First-principles data

With MACE-MPA-0 (machine-learned potential), we obtain for NiCuTe [F-43m] a formation energy of -0.1 eV/atom.

Calculations on Hf3MoAl2 [P-3m1] with hybrid DFT (HSE06) (remark: doubtful: it includes the strain energy of another functional's geometry) yield a formation energy of -0.4 eV/atom.

With MS0, we obtain for ScAgTe2 [P-421m] a formation energy of -0.9 eV/atom.

Calculations on TiTeH2 [R-3m] with r2SCAN+rVV10 yield a formation energy of -0.5 eV/atom.

With LAK, we obtain for LaCoAl6 [P4/mmm] a formation energy of -0.3 eV/atom.

With rMS-RPBEl, we obtain for Y4Ru3Pd [P4/mmm] a formation energy of -0.4 eV/atom.

With DFT-PBEsol, we obtain for LuSbO3 [R3m] a formation energy of -2.4 eV/atom.

Calculations on Pb2ZnSSe2 [Imm2] with DFT-PBEsol yield a formation energy of -0.5 eV/atom.